DFT results

r²SCAN + SOC predicts that CoTaO4 in P2/c, No. 13 has a r2SCAN band gap with spin-orbit coupling of 1.22 eV.

r2SCAN predicts that Ga$_{4}$Sn in No. 12 has a Sn 5p orbital occupancy per atom of 2.0 and a centre of gravity of the occupied Sn 5p states with respect to the Fermi energy of -3.32 eV.

r²SCAN+rVV10 shifted to the HSE06 gap predicts that Rb$_{3}$La$_{3}$PuS$_{8}$ in No. 166 has a long-wavelength refractive index of 2.10, a clamped-ion dielectric permittivity ε(∞) of 4.41, an index of refraction at 589 nm of 2.27, an optical birefringence (λ → ∞) of 0.183, a 589 nm birefringence of 0.355 and a direct absorption onset at α = 1 μm⁻¹ of 2.15 eV.

r²SCAN+rVV10 predicts that RbYSnTe$_{3}$ in No. 11 has an avg. Bader vol. (Rb) of 29.8 Å3, an avg. Bader vol. (Y) of 16.4 Å3, an avg. Bader vol. (Sn) of 27.4 Å3 and an avg. Bader vol. (Te) of 49.3 Å3.